r²SCAN run on Sn3Ge2 in Cm, +2.4% shear strain between [100] and [010] finished: mean nearest-neighbour (NN) spacing = 2.801 angstrom, shortest Sn–neighbor distance in the first coordination shell = 2.805 angstrom, maximum first-shell bond length around tin = 3.585 angstrom
HISS run on RhCo2Fe in I-4m2, cell parameters taken from FeIr2Rh finished: calculated band-gap energy = 0.00 eV
HSE06+D3 run on CFN in Pmmn, at 1.5 GPa finished: lattice parameter a = 3.584 angstrom, unit-cell edge length b = 4.836 angstrom, length of lattice vector c = 5.188 angstrom, density = 1.663 g cm⁻³, mean nearest-neighbour (NN) spacing = 1.187 angstrom, first-shell ⟨d⟩ at the F site = 1.254 angstrom
PET-OMAD-S (machine-learned potential) run on CuIrSc2 in Fm-3m finished: average volume per atom = 16.3 Å³/atom